Task: estimate the PBEsol result for KO3Cl phase II (R3m).
Answer: G_Hill 10.06 GPa, Young's modulus (Voigt–Reuss–Hill average) 24.82 GPa, C11 38.58 GPa, C12 12.23 GPa and C13 11.14 GPa

Task: estimate the Stillinger-Weber (force field) result for ordered ZnSe0.5Te0.5 (P3m1).
Answer: G_Hill 30.88 GPa, Young's modulus (Voigt–Reuss–Hill average) 81.48 GPa, C11 131.8 GPa, C12 62.68 GPa, C13 46.56 GPa and C33 107.6 GPa

Q: What does MACE-MPA-0 (machine-learned potential) give for copper gallium oxide (P3m1)?
A: The G_Hill is 15.87 GPa, the Young's modulus (Voigt–Reuss–Hill average) is 41.96 GPa, the C11 is 100.8 GPa, the C12 is 56.01 GPa, the C13 is 15.17 GPa and the C33 is 39.28 GPa.

Q: What does MACE-MPA-0 (machine-learned potential) give for In2CuSn3 (P63/mmc)?
A: The G_Hill is 11.02 GPa, the Young's modulus (Voigt–Reuss–Hill average) is 30.44 GPa, the C11 is 57.31 GPa, the C12 is 36.86 GPa, the C13 is 36.58 GPa and the C33 is 50.59 GPa.

Q: What does MACE-MPA-0 (machine-learned potential) give for NaAs (P4/mmm)?
A: The G_Hill is 21.98 GPa, the Young's modulus (Voigt–Reuss–Hill average) is 56.22 GPa, the C11 is 80.86 GPa, the C12 is 24.27 GPa, the C13 is 15.38 GPa and the C33 is 110.7 GPa.

Task: estimate the PET-OMat-S (machine-learned potential) result for Hg3Zn2S3Se2 (Cm).
Answer: G_Hill 20.16 GPa, Young's modulus (Voigt–Reuss–Hill average) 53.50 GPa, Voigt-Reuss-Hill Poisson ratio ν_VRH 0.327, longitudinal wave velocity of the polycrystalline aggregate 3.487 km s⁻¹, isotropic aggregate V_S 1.768 km s⁻¹ and Debye temperature derived from elastic moduli 200.7 K

Task: estimate the GFN1-xTB (tight binding) result for In6P5As (P3m1).
Answer: G_Hill 23.06 GPa, Young's modulus (Voigt–Reuss–Hill average) 61.87 GPa, C11 97.50 GPa, C12 51.33 GPa, C13 42.30 GPa and C33 120.6 GPa

Q: What does MACE-MPA-0 (machine-learned potential) give for PbNi4V4Si3 (P-43m)?
A: The G_Hill is 54.46 GPa, the Young's modulus (Voigt–Reuss–Hill average) is 144.4 GPa, the C11 is 204.6 GPa, the C12 is 104.3 GPa, the C44 is 57.56 GPa and the Voigt-Reuss-Hill Poisson ratio ν_VRH is 0.325.

Task: estimate the PBE result for zincblende gallium antimonide (F-43m).
Answer: G_Hill 28.22 GPa, Young's modulus (Voigt–Reuss–Hill average) 69.97 GPa, C11 71.66 GPa, C12 31.34 GPa, C44 35.36 GPa and theoretical Vickers hardness (H_v, empirical model) 4.262 GPa
Experimentally, it has a shear modulus of 35.4 GPa (zincblende, isotropic polycrystal average), a Young's modulus of 76 GPa (cubic, 298 K), a C11 of 88.5 GPa (cubic, 298 K), a C12 of 40.23 GPa (single crystal, 300 K), a C44 of 44.8 GPa (302 K, ultrasonic pulse-echo) and a Vickers hardness of 4.2 GPa (sphalerite).

Q: What does LDA give for gray As (R-3m)?
A: The G_Hill is 41.99 GPa, the Young's modulus (Voigt–Reuss–Hill average) is 102.1 GPa and the Voigt-Reuss-Hill Poisson ratio ν_VRH is 0.215.
As measured, it has a Young's modulus of 39 GPa.

Task: estimate the PET-OMAD-S+D3(BJ) (machine-learned potential) result for GaScYN3 (P3m1).
Answer: G_Hill 88.18 GPa, Young's modulus (Voigt–Reuss–Hill average) 229.8 GPa, C11 349.3 GPa, C12 141.8 GPa, C13 99.29 GPa and C33 372.4 GPa

Q: What does PET-OMat-S (machine-learned potential) give for K4ZnCSe (R3m)?
A: The G_Hill is 8.57 GPa, the Young's modulus (Voigt–Reuss–Hill average) is 21.74 GPa, the C11 is 26.39 GPa, the C12 is 11.21 GPa, the C13 is 7.03 GPa and the C33 is 38.00 GPa.

Q: What does MACE-MPA-0 (machine-learned potential) give for AgHZnP2O7 (P-1)?
A: The G_Hill is 19.79 GPa, the Young's modulus (Voigt–Reuss–Hill average) is 50.90 GPa, the Voigt-Reuss-Hill Poisson ratio ν_VRH is 0.286, the longitudinal wave velocity of the polycrystalline aggregate is 4.062 km s⁻¹, the isotropic aggregate V_S is 2.224 km s⁻¹ and the Debye temperature derived from elastic moduli is 322.1 K.

Task: estimate the PBE result for ruthenium diselenide (Pnnm).
Answer: G_Hill 81.31 GPa, Young's modulus (Voigt–Reuss–Hill average) 201.2 GPa, Voigt-Reuss-Hill Poisson ratio ν_VRH 0.237, longitudinal wave velocity of the polycrystalline aggregate 5.591 km s⁻¹ and isotropic aggregate V_S 3.282 km s⁻¹

Task: estimate the MACE-MPA-0 (machine-learned potential) result for HfVO4 (Pmn21).
Answer: G_Hill 40.62 GPa, Young's modulus (Voigt–Reuss–Hill average) 111.2 GPa, energy per atom referenced to the I-4m2 structure -7.07 meV per atom, Voigt-Reuss-Hill Poisson ratio ν_VRH 0.368, longitudinal wave velocity of the polycrystalline aggregate 5.592 km s⁻¹ and isotropic aggregate V_S 2.552 km s⁻¹

Q: What does PET-OMAD-S (machine-learned potential) give for In6P2As3Sb (Cm)?
A: The G_Hill is 24.85 GPa, the Young's modulus (Voigt–Reuss–Hill average) is 64.63 GPa, the Voigt-Reuss-Hill Poisson ratio ν_VRH is 0.300, the theoretical Vickers hardness (H_v, empirical model) is 3.753 GPa, the longitudinal wave velocity of the polycrystalline aggregate is 4.021 km s⁻¹ and the isotropic aggregate V_S is 2.148 km s⁻¹.